Within DD-RSH-CAM, a Cr_Ga center in GaAs (remark: this charge state isn't settled) is found to have a distance from the Cr atom to its nearest neighbour, As (charge +1) of 2.47 Å, a displacement of the Cr atom from the lattice site (charge +1) of 0.14 Å, a distance from the Cr atom to its nearest neighbour, As (charge 0) of 2.46 Å, a displacement of the Cr atom from the lattice site (charge 0) of 0.05 Å, a distance from the Cr atom to its nearest neighbour, As (charge -1) of 2.48 Å and a displacement of the Cr atom from the lattice site (charge -1) of 0.02 Å.
Within DD-RSH-CAM, Cr on Al's site in CuAu-ordered GaAlAs2 (P-4m2) (an ordered alloy) is found to have a distance from the Cr atom to its nearest neighbour, As (charge +1) of 2.46 Å, a displacement of the Cr atom from the lattice site (charge +1) of 0.08 Å, a distance from the Cr atom to its nearest neighbour, As (charge 0) of 2.48 Å, a displacement of the Cr atom from the lattice site (charge 0) of 0.10 Å, a distance from the Cr atom to its nearest neighbour, As (charge -1) of 2.51 Å and a displacement of the Cr atom from the lattice site (charge -1) of 0.03 Å.
A Cr_i center in α-As2Te3 was studied in r2SCAN+rVV10 (remark: this charge state isn't settled), where its distance from the Cr atom to its nearest neighbour, As (charge +3) equals 2.60 Å, its distance from the Cr atom to its nearest neighbour, Te (charge +2) equals 2.78 Å and its distance from the Cr atom to its nearest neighbour, As (charge -1) equals 2.53 Å.
Within DD-RSH-CAM, a Cr_In center in InAs is found to have a distance from the Cr atom to its nearest neighbour, As (charge 0) of 2.52 Å, a displacement of the Cr atom from the lattice site (charge 0) of 0.03 Å, a distance from the Cr atom to its nearest neighbour, As (charge -1) of 2.53 Å and a displacement of the Cr atom from the lattice site (charge -1) of 0.05 Å.